DFT results

CsTa26Nb4S4 in P4/mmm was studied in r²SCAN, where its volume equals 19.3 Å³ per atom.
MgIn2Te4 in Pmn21, No. 31 was studied in HSE, where its theoretical band gap equals 1.64 eV.